Calculations on Pt2Cu5 (C2/c) with GGA-PBEsol yield a ΘD (elastic) of 299.0 K.
Calculations on the WC-type ruthenium monoboride(11-20) surface (5.7 Å film) with r²SCAN yield a mean nearest-neighbor separation of 2.071 Å, a film thickness (nucleus to nucleus) of 4.252 Å and a shortest nearest-neighbor distance of 2.028 Å.
With r2SCAN+D3(BJ), we obtain for AsP₂S₆ (P-31m, trigonal) an electronic DOS in a window of about ±0.4 eV centered on the Fermi energy of 0.330 states/eV per atom, a GH of 22.32 GPa, a VRH Young's modulus of 57.22 GPa, an excess enthalpy over a mechanical mixture of P-3m1 AsS₂ and P-3m1 PS₂ of -16.53 meV per atom and a Poisson's ratio (Voigt–Reuss–Hill average) of 0.281.
Calculations on Rh₃Ir (Pmmm, orthorhombic) with HSE yield an electronic DOS in a window of about ±0.2 eV centered on the Fermi energy of 0.919 states/eV per atom and a Fermi velocity averaged over the Fermi surface of 5.808 10⁵ m/s.
Calculations on Hf₂PbCaO₆ (Imm2, orthorhombic) with GGA-PBEsol yield a computed widest band gap in the vicinity of the Fermi level of 3.272 eV and a computed E_gap (HOMO-LUMO) of 3.272 eV.
Calculations on Sc2HfB6 (P6/mmm) with WC yield an electronic DOS in a window of about ±0.2 eV centered on the Fermi energy of 0.251 states/eV per atom.
Calculations on Ga₃Ni₂Ru (P4/mmm, tetragonal) with r2SCAN+rVV10 yield an electronic DOS in a window of about ±0.2 eV centered on the Fermi energy of 0.349 states/eV per atom.
Calculations on the La₆GeTe₅(010) surface (C2/m, monoclinic) (13.5 Å film) with r²SCAN yield an electron work function of 2.78 eV.